[harmonic transition-state theory on rev-vdW-DF2] the reaction Ir(CH2CHCH2)(CO)3* → Ir(CH2CCH2)(CO)3* + H* on Ir(111) precovered with 3.1 CH2CHCH2 per nm², 1.61 nm² cell (remark: this method missed its lab check on clean surfaces' barriers; the barrier may be far too high, as the path may not begin at the reactant's lowest pose; may be too fast, as any rise to the separated fragments isn't counted): log10 of the reaction probability per collision from the gas (300 °C, if the layer doesn't block it) = 0.0
[HSE06 ΔSCF on r²SCAN+rVV10 geometries] amorphous SiO2 with 4.1 Si-CH3 groups/nm², O atom (in C12H28HfO4; bonded to C and Hf; one of 3 alike) of reacted Hf(OiPr)4 (split into C9H21HfO3 (on O) and C3H7O (on Si)), coverage 0.34 per nm² (remark: its lab check passed, but had no case like this; one small patch, and a learned potential made the glass; other products may be lower): core-level O 1s binding energy (from the vacuum level of the adsorbate-free surface, calibrated to one measured line) = 536.04 eV, core-level O 1s binding-energy shift (relative to the substrate's own line) = -1.24 eV
[r²SCAN] V_O + H near the HfO2/Ge(001) interface, 0.4 Å into the amorphous HfO2 from interface 1, the upper (001) face of Ge against HfO2 (remark: one site in one model; the passivant doesn't stay bonded at the defect; includes a wider rearrangement of the stack; not checked against measurements): binding energy (positive if bound) relative to interstitial H 1.4 Å into the amorphous HfO2 (Fermi level at mid-gap of Ge) = 0.09 eV, binding energy (positive if bound) relative to interstitial H 1.4 Å into the amorphous HfO2 (Fermi level at the CBM of Ge) = 0.09 eV
[r²SCAN] bixbyite yttrium sesquioxide, Mn incorporated on the Y sublattice, on the Y site with 6 O neighbours at a mean 2.28 Å, net spin 4 μB at charge 0 and 5 μB at charge -1 (remark: the carrier changes its orbital on the way; the host also self-traps holes; from an extrapolated curve; such barriers missed their lab check, and real ones can be far lower): classical capture barrier from the configuration-coordinate curves (hole capture at charge -1) = 0.12 eV
[r²SCAN+rVV10] amorphous HfO2 with 6.7 OH per nm², Mo atom (bonded to 4 N, and to 2 O of the surface) of intact adsorbed Mo(NMe2)4, coverage 0.84 per nm² (remark: one small patch, and a learned potential made the glass; a lower magnetic state wasn't used; at best metastable, as a reacted form is lower): shortest bond length Mo-N = 1.95 Å, longest bond length Mo-N = 2.22 Å, shortest bond length Mo-O (to the surface) = 2.19 Å, longest bond length Mo-O (to the surface) = 2.31 Å, height above the adsorbate-free surface's top heavy atom = 0.4 Å
[LAK on r²SCAN geometries] amorphous In-Ga-Zn oxide (In:Ga:Zn = 2:3:1), In atom (bonded to 6 O; 2.78 Å from the defect) at interstitial H (charge +1; as a hydroxyl; nearest metals Ga at 2.5 Å, In at 2.6 Å, In at 2.6 Å, In at 2.8 Å and Zn at 3.2 Å) (remark: such values missed their lab check, which had only other elements; a learned potential made the glass; includes a lasting rearrangement of the glass; the sign means little, as η is near 1): quadrupole coupling C_Q of ¹¹⁵In = -209 MHz
[RPBE on rescaled r²SCAN geometries] dinickel silicide (Ni2Si) (Pnma), suspended 0.81 nm diameter [010]-oriented nanowire, 18 atoms per repeat, as Ni12Si6, 300 K, current along the wire (remark: not checked against measurements; partly reconstructed from the ideal cut): ballistic conductance = 4.31 G₀, ballistic conductance per cross-sectional area = 0.619 ×10¹⁵ S/m², ratio to the bulk's ballistic conductance per area = 0.960, ratio to the bulk's conductivity (at the same constant relaxation time) = 0.840
[HSE06 on r²SCAN geometries] amorphous Ga2O3, Ga atom (bonded to 4 O; 2.97 Å from the defect) at an O vacancy holding one H (charge +1; as H on metal; the missing O was bonded to 3 Ga; nearest metals Ga at 1.6 Å, Ga at 2.8 Å, Ga at 3.0 Å, Ga at 3.1 Å and Ga at 3.3 Å) (remark: such values missed their lab check; a learned potential made the glass; the sign means little, as η is near 1): quadrupole coupling C_Q of ⁷¹Ga = 16.9 MHz
[r²SCAN] hafnium zirconate (HfZrO4) (P21), Ca incorporated on the Zr sublattice, an ordered alloy: unpaired electrons (charge 0) = 0.0, unpaired electrons (charge -1) = 1, unpaired electrons (charge -2) = 0.0
[HSE06 on r²SCAN geometries] amorphous indium zinc oxide with an atomic In:Zn ratio of 5:1, O atom (bonded to 4 In; 3.80 Å from the defect) at interstitial H (charge +1; as a hydroxyl; nearest metals Zn at 2.4 Å, In at 2.7 Å, In at 2.8 Å, In at 3.0 Å and In at 3.5 Å) (remark: such values missed their lab check; a learned potential made the glass): quadrupole coupling C_Q of ¹⁷O = 2.95 MHz
[ωB97X-D3(BJ)] the gas-phase protolysis WH3Cl2 + H2 → WH4Cl + HCl: reaction entropy at 298 K and 1 bar = 28.5 J/(mol K), zero-point contribution to the reaction enthalpy = 4.0 kJ/mol
[rev-vdW-DF2] bare (111)-oriented platinum surface, ordered monolayer of the thiol C11H25NS (R-SH → RS* + ½ H2, R = 11-aminoundecyl), 4.28 molecules per nm², 2 per cell (remark: this kind of calculation missed its lab check; such tilts were far too large): mean tilt of the tails from the surface normal = 40.5 degrees